Simulation summary

We ran HSE06 on r2SCAN geometries on an In atom (neighbours O at 2.11, 2.12, 2.15, 2.22, 2.24 and 2.42 Å; nearest metal Zn at 2.93 Å; 4.68 Å from the defect) at an O vacancy (charge +1; the missing O was bonded to 1 Ga and 3 Zn; nearest metals Ga at 1.9 Å, Zn at 2.1 Å, Zn at 2.8 Å, Zn at 3.1 Å and Ga at 3.3 Å) in amorphous InGaZnO4 (cooled at 3 K/ps) (remark: a learned potential made the glass; it may ionize in a larger cell; this form is never the stable one in HSE06) and found that its l = 0 component of the spin population in the atom's PAW augmentation sphere is 0.002 electrons, its spin-up minus spin-down p occupancy of the atom's PAW sphere is 0.001 electrons and its local d spin magnetization in the PAW sphere is 0.000 electrons.
When a Ga atom (neighbours O at 1.86, 1.90, 1.92, 1.98 and 2.07 Å; nearest metal Ga at 2.87 Å; 4.14 Å from the defect) at an O vacancy (charge +1; the missing O was bonded to 1 In and 2 Ga; nearest metals Ga at 1.5 Å, Ga at 2.1 Å, In at 2.2 Å, Ga at 3.4 Å and Ga at 3.4 Å) in amorphous ternary oxide containing indium and gallium in a mole ratio of 1 to 2 is calculated with LAK on r2SCAN geometries (remark: a learned potential made the glass; this form is never the stable one in HSE06), the l = 0 component of the spin population in the atom's PAW augmentation sphere is 0.001 electrons, the spin-up minus spin-down p occupancy of the atom's PAW sphere is 0.002 electrons and the local d spin magnetization in the PAW sphere is 0.001 electrons.